Simulation summary

Within r²SCAN, LaZn<sub>2</sub>PN<sub>4</sub>(101) (#121) is found to have a surface energy of 1.56 J m-2.

K<sub>16</sub>Na<sub>16</sub>(TeSeO<sub>2</sub>)(TeO<sub>3</sub>)<sub>15</sub> (#1) was studied in r²SCAN, where its formation enthalpy equals -1.57 eV per atom.

Within the study of a defect in HSE06 (with r²SCAN+rVV10's lattice and size correction), Sb on Ge's site in GeSeS (P21/c) is found to have a HSE06 defect acceptor level above the VBM of 1.85 eV, a deepest defect level from the nearest band edge (HSE06) of 1.36 eV and an impurity donor depth below the bottom of the conduction band with the HSE06 hybrid functional of 1.36 eV.

Within r²SCAN, TaNb<sub>2</sub>B<sub>4</sub>(015) (#71) is found to have a WF of 4.50 eV.

Within r²SCAN+rVV10, Zr<sub>6</sub>N(2-1-11) (#162) is found to have a WF of 3.77 eV.

Within r²SCAN, Nd<sub>4</sub>SmN<sub>4</sub>(001) (#12) is found to have a surface energy of 0.88 J m-2.

Ca2(O2)F2 (C2/m) was studied in r²SCAN, where its bulk modulus B equals 94 GPa.

Within r²SCAN+rVV10, FeSi-type OsSi (P213) is found to have a bulk modulus B of 231 GPa.